Simulation summary

Compound; Space group; Case; Theory; Remark; Valence band maximum below the vacuum level [eV]; observed
ordered GaAs₀.₅Sb₀.₅; No. 156; (11-20) surface plane, 4.2-Å-thick slab; PBE+D3(BJ); -; 5.30; -
GeSn₂N₄; No. 11; (010) surface plane, 8.3-Å-thick slab; r²SCAN+D3(BJ); -; 5.89; -
BiSbSe₂Te; -; sheet; SCAN; -; 5.84; -
titanium oxide TiO₂; No. 62; (010) surface plane, 7.4-Å-thick slab; RPBE+U; -; 7.55; TiO2 (phase not stated): ionisation energy = 7.3 eV
ordered Ga₀.₅Al₀.₅As; -; (11-20) film, ~8 Å thick ({110} of the parent cubic lattice), outermost As replaced by Sb; HSE06@PBE; -; 4.85; -
InSb; -; (110) film, about 9 Å thick, with As for the outermost Sb; r²SCAN+rVV10; -; 4.94; -
Pt₃SSe₅; No. 8; sheet, 2-layer stack; PBE+D3(BJ); doubtful; 5.06; -
Hf3S4Se2; -; sheet; BLYP; -; 5.72; -
GaInAsSb; No. 160; (11-20) surface plane, 4.4-Å-thick slab; RPBE; -; 4.96; -
KO₃Br; No. 160; (11-20) surface plane, 9.1-Å-thick slab; HSE06@PBE; -; 7.62; -
NaCl-type TlBr; -; (001) surface plane, 10.2-Å-thick slab; PBE0@PBE; -; 6.52; -
SnGeSi; No. 8; (010) surface plane, H-passivated thin film, t = 6.2 Å; revPBE+D3(BJ); -; 4.75; -
scheelite-type NaO₄I; No. 88; (001) surface plane, 8.8-Å-thick slab; SCAN; -; 8.71; -
ordered AlAs₀.₅Sb₀.₅; No. 156; (11-20) surface plane, 6.3-Å-thick slab; PBE0@PBE; -; 5.79; -
ordered In₀.₅Al₀.₅N; No. 160; (11-20) surface plane, 8.3-Å-thick slab; LDA; -; 5.36; -
titanium sulfide TiS₃; -; sheet; GGA-PBE; -; 5.39; -